Computed values

formula & symmetry & method & result \\
\hline
monoclinic K2NiRh2O6 & C2/m, monoclinic & r2SCAN+U & electrons per atom (filled shells, O 2p) 4.9; band centre from the valence band top (filled shells, O 2p) -3.68 eV \\
orthorhombic La2GdMg3Ir2Pd & Amm2, orthorhombic & DFT-r2SCAN & electrons per atom (filled shells, La 5d) 2.4; band centre from the Fermi level (filled shells, La 5d) -2.41 eV; electrons per atom (filled shells, La 4f) 0.2; band centre from the Fermi level (filled shells, La 4f) -1.87 eV; electrons per atom (filled shells, Gd 5d) 2.2; band centre from the Fermi level (filled shells, Gd 5d) -2.43 eV \\